Computed values

carbon in Fd-3m, cubic, sheared along [11-2] on (111) with all other stress components relaxed to a constant 2 GPa hydrostatic tension, stress and strain in excess of their hydrostatic values | r²SCAN | shortest C-C distance (among the unstrained crystal's neighbours, at the highest stress): 1.49 Å | longest C-C distance (among the unstrained crystal's neighbours, at the highest stress): 1.68 Å